DFT results

Ti2CaSrO6 in Fm-3m
functional: GGA-PBEsol
remark: doubtful: the cell and its end members may not have kept one structure
energy of mixing from SrTiO3 and CaTiO3 in the Pm-3m structure: 2.210 meV/atom